{"formula": "diamond-cubic Ge", "sg": "Fd-3m", "xc": "PBE+SOC", "remark": "doubtful: the gap is so narrow that the bands may be crossed or inverted", "calculated minimum direct band gap [eV]": 0.090}
{"formula": "hexagonal CrSi2", "expt.": "band gap = 0.3 eV (approximate)", "xc": "GW (G0W0@PBE)", "calculated bandgap energy [eV]": 0.5}
{"formula": "WMoN2", "sg": "P3m1", "case": "-1.5% equibiaxial strain in (0001)", "xc": "PET-MAD-S 1.6 (machine-learned potential)", "energy relative to the unstrained structure [meV/atom]": 2.943, "half-trace of the in-plane stress tensor (compression negative) [GPa]": -2.717}
{"formula": "SnSi2Ge3", "sg": "I-4m2", "case": "+3% equibiaxial strain in (001)", "xc": "DFT (PBEsol)", "V/N [Å3/atom]": 24}
{"formula": "S", "sg": "P3121", "case": "+0.75% biaxial strain in the (0001) plane", "expt.": "unstrained S (Fddd): density = 2.06 g/cm³ (293 K)", "xc": "PBE+D3(BJ)", "lattice parameter a [Å]": 4.359, "lattice constant c [Å]": 4.405, "theoretical density [g cm⁻³]": 2.203, "nearest-neighbor distance averaged over all atoms [Å]": 2.076, "minimum first-shell coordination distance d_min of S [Å]": 2.076, "distance from sulfur to the furthest atom in its first coordination sphere [Å]": 2.076}
{"formula": "WTaSe2Te2", "sg": "P3m1", "xc": "DFT (PBE)", "DOS near E_F (about ±0.2 eV) [states/eV per atom]": 0.541}
{"formula": "YSc2AlN4", "sg": "Cmme", "xc": "DFT (PBE)", "remark": "doubtful", "effective mass of electrons [m_e]": 0.24}
{"formula": "SnSi7C5Ge3", "sg": "Pm", "xc": "LAK", "DOS near E_F (about ±0.4 eV) [states/eV per atom]": 0.173}